DFT results

diamond cubic silicon (Fd-3m, #227), Cu at a substitutional site (CuSi), charge -2, spin 1/2, about Cs symmetry, nucleus: Si with 1 Cu at 2.27 Å and 3 Si at 2.33 to 2.37 Å, 3.61 Å from the atom with the most spin, mean of 2 alike
functional: PBEsol on HSE06 geometries
net spin on the atom (in its Voronoi cell): 0.065 electrons

the reaction 3 Rh(CH2CHCH2)3(g) + 4/3 Si3H8(g) → Rh3Si4(s) + 9 CH3CHCH2(g) + 5/6 H2(g)
functional: r²SCAN+rVV10//rev-vdW-DF2
remark: this method missed its lab check, putting depositions too far uphill
electronic reaction energy: -12.09 eV
reaction free energy with each gas at 1 bar (200 °C): -15.94 eV
reaction free energy with each gas at 1 bar (300 °C): -16.82 eV
reaction free energy with each gas at 1 bar (400 °C): -17.68 eV

amorphous silicon oxycarbide with 9% C and no H (modelled as Si42C10O64), reaction Si-O + HF → Si-F + H-O of one molecule with one Si-O bond, at one 1.61 Å bond picked as typical, with the attacked Si bonded to 4 O, and the leaving O to 2 Si at an angle of 122° to the bond
functional: PBE0-D3(BJ) on r²SCAN+rVV10 geometries
remark: the glass is a bond-switching model; the attacked bond doesn't fully break
calculated gap of the cell at Γ (at the transition state): 6.71 eV
calculated gap of the cell at Γ (in the product): 6.70 eV

anosovite-type tantalum(V) nitride, Al in an interstitial position (Al_i)
functional: r²SCAN with HSE06 band edges
remark: a further charge may be stable; a lower state may be missing
highest stable charge: 3 e
lowest stable charge: 0.00 e

Si–C scission (cluster: SiF3-CH3, model for: low-k OSG, etchant: H3PO4, solvent: water), 3 further explicit waters, etchant at 1 mol/L, associative path
functional: ωB97M-V/SMD//B3LYP-D4
remark: this method missed its lab check; the change with temperature is unreliable
Gibbs energy barrier at 80 °C (largest rise from the reactants or any minimum reached first): 172.9 kJ/mol
log10 of the Eyring rate per bond in s⁻¹ (80 °C, 1 mol/L of etchant): -12.7
Gibbs energy barrier at 160 °C (largest rise from the reactants or any minimum reached first): 189.9 kJ/mol
log10 of the Eyring rate per bond in s⁻¹ (160 °C, 1 mol/L of etchant): -10.0

wurtzite GaN with Fe on 8.33% of the cation sites, stress-free, one quasi-random Ga44Fe4N48 cell
functional: r2SCAN
remark: not checked against measurements
lattice constant a: 3.188 Å
lattice constant c: 5.188 Å

GaF3(01-12) slab with one more GaF3 unit, reaction Ga* + 3 F* + 3 Al(CH3)3(g) → Ga(CH3)3(g) + 3 AlF(CH3)2(g) at the added Ga atom (originally bonded to 6 F), 2.01 nm² cell
functional: HSE06-D3(BJ)//r²SCAN+rVV10
remark: r2SCAN+rVV10 missed its lab check on which materials etch
overall reaction energy per atom removed: -0.94 eV

InGaZnO4 (amorphous), O atom (bonded to 2 In and 1 Ga; 2.68 Å from the defect) at an O vacancy (charge 0; the missing O was bonded to 1 In, 1 Ga and 1 Zn; nearest metals In at 1.6 Å, Ga at 1.6 Å, Zn at 2.7 Å, Zn at 3.1 Å and Ga at 3.4 Å)
functional: HSE06 on r²SCAN geometries
remark: such values missed their lab check; a learned potential made the glass
quadrupole coupling C_Q of ¹⁷O: 4.93 MHz

gaseous PdCp, name: (cyclopentadienyl)palladium
functional: ωB97M-V//ωB97X-D3(BJ)
C 2p share of the extra electron's orbital in the rearranged anion: 46 %
Pd 4d share of the extra electron's orbital in the rearranged anion: 43 %
Pd 5s share of the extra electron's orbital in the rearranged anion: 7 %
share of the extra electron's orbital in the rearranged anion that lies outside the free atoms' occupied shells: 4 %
root-mean-square radius of the extra electron's orbital in the rearranged anion: 2.0 Å

intermediate species in the vapor-phase oxidative addition RhCl3 + H2 → RhH2Cl3, singlet, with both the old and the new bonds
functional: ωB97M-V//ωB97X-D3(BJ)
remark: not checked against measurements; a ground state's spin is unsure
enthalpy at 298 K relative to the separated reactants: -27.3 kJ/mol

gaseous AlMe(vinyl)⁻, singlet, anion of: methyl(vinyl)aluminium
functional: ωB97X-D3(BJ)
Hirshfeld charge on the Al atom: -0.17 e
Hirshfeld charge on the methyl ligand: -0.39 e
Hirshfeld charge on the vinyl ligand: -0.44 e

ordered Hf0.5Zr0.5O2 (Pc, #7), vacancy-C pair (VO–CO), polar orthorhombic phase, Hf and Zr in alternate (001) planes, charge +1, spin 1/2, on the O site with 2 Hf and 2 Zr at a mean 2.19 Å and the O site with 2 Hf and 2 Zr at a mean 2.19 Å, about C1 symmetry, nucleus: O with 2 Hf at 2.06 to 2.12 Å and 1 Zr at 2.11 Å, 2.83 Å from the atom with the most spin
functional: r²SCAN on HSE06 geometries
remark: this charge is never the stable one
quadrupole coupling eQVzz/h of ¹⁷O: 1.28 MHz
net spin on the atom (in its Voronoi cell): 0.028 electrons

monoclinic (P21/c) Hf0.5Zr0.5O2, clamped to the polar phase's (101) plane at -3% biaxial strain, in its own lowest orientation, one quasi-random Hf16Zr16O64 cell
functional: LDA
remark: not checked against measurements; the monoclinic phase is strongly distorted
calculated band gap: 4.16 eV

gaseous HfF4(NHMe2)⁺, doublet, in loosely held pieces, cation of: (dimethylamine)tetrafluorohafnium
functional: ωB97X-D3(BJ)
shortest Hf-F distance: 1.888 Å
Hf-N distance: 4.699 Å

Ti (titanium) (P63/mmc, #194), N atoms randomly occupying interstitial sites, 12.0 per 100 lattice sites, atoms at rest, averaged over directions
functional: LDA + Kubo-Greenwood on PBEsol geometries
remark: not checked against measurements
residual resistivity: 111 μΩ cm
residual resistivity per defect concentration: 9.3 μΩ cm per % of sites

Ag–Ba pair (neutral atoms, isolated), lowest electronic state found, relative to the separate atoms
functional: scalar-relativistic r²SCAN
remark: not checked against measurements
interaction energy (1.4 Å apart): 48.15 eV
interaction energy (1.5 Å apart): 31.69 eV
interaction energy (1.6 Å apart): 20.83 eV
interaction energy (1.8 Å apart): 8.786 eV
interaction energy (2 Å apart): 3.313 eV
interaction energy (2.2 Å apart): 0.627 eV

H-transfer step from adsorbed CH3C(CH)OH to the Ir(111) surface, CH3C(CH)OH* → CH3C(CH)O* + H*
functional: harmonic transition-state theory on optB88-vdW//rev-vdW-DF2
remark: the same calculation in rev-vdW-DF2 missed its lab check on barriers
log10 of the forward rate constant in s⁻¹ (200 °C): 10.5
log10 of the forward rate constant in s⁻¹ (300 °C): 11.1
log10 of the forward rate constant in s⁻¹ (400 °C): 11.6
log10 of the backward rate constant in s⁻¹ (300 °C, per site at unit coverages): 4.4

Li and Ti co-doped wurtzite AlN (8.33% and 16.7% of cation sites, respectively), stress-free, one quasi-random Al36Ti8Li4N48 cell
functional: r2SCAN
remark: not checked against measurements
lattice constant a: 3.161 Å
lattice constant c: 4.971 Å

beta-silicon nitride, vacancy-Ge pair (VSi–GeSi), charge -2, on the N site with 3 Si at 1.73 Å, atom: Ge with 4 N at 1.80 to 1.88 Å, part of the defect
functional: HSE06 ΔSCF on r²SCAN geometries
remark: such values missed their lab check
core-level Ge 2p binding-energy shift (relative to Ge on Si's site at charge 0): -0.77 eV

BCl3 adsorbed on hydroxylated monoclinic HfO2(001), with 7.6 bridging OH per nm², coverage 0.95 per nm², intact
functional: r²SCAN+rVV10
net Bader charge on the adsorbate: 0.06 e
vacuum level shift on adsorption: 0.66 eV

polar Pca2₁ phase of ZrO2 with 9.38 cat.% Ge, stress-free, one quasi-random Zr29Ge3O64 cell, single domain, axis 1 the long one and 3 along the polarization as counted from fluorite
functional: LDA
remark: not checked against measurements
piezoelectric constant d33,f of a clamped film (along c): -5.51 pm/V

Rh(111) (clean surface), C atom (bonded to 2 H and 2 C; C-C 1.51 to 1.52 Å) of intact adsorbed BuSH, coverage 1.01 per nm²
functional: PBEsol ΔSCF on r²SCAN+rVV10 geometries
remark: its lab check passed, but had no case like this; at best metastable, as a reacted form is lower
core-level C 1s binding energy (from the Fermi level, calibrated to one measured line): 284.66 eV

titanium silicon carbide MAX phase
functional: PBEsol
lattice constant a: 3.0419 Å
lattice constant c: 17.5829 Å
lab value: a = 3.068, c = 17.67 Å (Ti3SiC2 type)

unpassivated Mo(110) surface, reaction SiH4 → SiH3* + H* (dissociative adsorption), 1.12 nm² cell
functional: r²SCAN+rVV10
Si-H distance at the transition state (a bond that the reaction breaks): 1.85 Å
lower bound on the transition state's imaginary frequency: 203 cm-1

monoclinic (P21/c) HfO2 with La on 12.5% of the cation sites, Ti on 6.25% of the cation sites and compensating vacancies on 3.12% of the O sites, stress-free, one quasi-random Hf26La4Ti2O62 cell
functional: LDA
remark: not checked against measurements; the polar phase is strongly distorted
energy relative to the polar Pca21 phase: -8.6 meV per formula unit

gaseous Ag(C2H4), name: (ethylene)silver
functional: ωB97X-D3(BJ)
zero-point energy: 1.424 eV
lowest harmonic wavenumber: 74 cm-1
highest harmonic wavenumber: 3263 cm-1

an adlayer of TiCp on Si-terminated C54-TiSi2(111), 1.82 nm² cell
functional: optB88-vdW//rev-vdW-DF2
remark: not checked against measurements; the surface itself rearranges; a forced packing, past saturation; the program warned about an electronic state
mean formation energy per adsorbate (5.0 per nm², against Ti(s), CH4(g) and H2(g)): 4.58 eV

SnCl4(ads) on bare α-phase Al2O3(0001), coverage 0.73 per nm², intact
functional: r²SCAN+rVV10
remark: partly dissociated, with a bond stretched by over 18%; at best metastable, as a reacted form is lower in r2SCAN+rVV10
deformation energy of the surface: 2.55 eV
deformation energy of the adsorbate: 4.11 eV
interaction energy of the deformed adsorbate and surface: -9.30 eV
nonlocal dispersion term of the adsorption energy: -0.58 eV
zero-point energy change on adsorption: 0.03 eV
highest harmonic wavenumber of the adsorbate: 467 cm-1

BPSG with an atomic ratio B:P:Si = 3:2:14 (modeled as Si28B6P4O75), one H2 molecule, at one cell's bottleneck, in a ring of 7 Si, 1 B, 3 P and 11 O atoms, centred 2.42 Å from the nearest atom of the undisturbed glass, closest contact H to O 2.25 Å, at the transition state
functional: r²SCAN+rVV10
remark: the glass is a bond-switching model
harmonic wavenumber of the guest with the glass held still (highest mode): 4380 cm-1
harmonic wavenumber of the guest with the glass held still (2nd highest mode): 580 cm-1
harmonic wavenumber of the guest with the glass held still (3rd highest mode): 570 cm-1
harmonic wavenumber of the guest with the glass held still (4th highest mode): 410 cm-1
harmonic wavenumber of the guest with the glass held still (5th highest mode): 370 cm-1

non-polar orthorhombic (Pbcn) HfO2 with Al on 6.25% of the cation sites, Ti on 3.12% of the cation sites and compensating vacancies on 1.56% of the O sites, stress-free, one quasi-random Hf29Al2TiO63 cell
functional: HSE06 on r²SCAN+rVV10 geometries
remark: not checked against measurements
calculated band gap (counting any defect levels): 5.15 eV

product complex of the gas-phase silylation Mo(CH2CHCH2)Cp(CO)2 + Si2H6 → Mo(SiH3)Cp(CO)2 + SiH3CH2CHCH2, singlet
functional: ωB97M-V//ωB97X-D3(BJ)
remark: not checked against measurements
enthalpy at 298 K relative to the separated reactants: -44.7 kJ/mol

a Si dangling bond (backed by two Si and one O) near the interface of SiO2 on Si(001), 1.2 Å into the Si from interface 1, total charge 0, reaction: Si-H + H2O → Si-OH + H2
functional: HSE06
remark: one path at one site in one model; the products have a lower arrangement; not checked against measurements
reverse barrier: 1.15 eV
reaction energy (final less initial state): 0.23 eV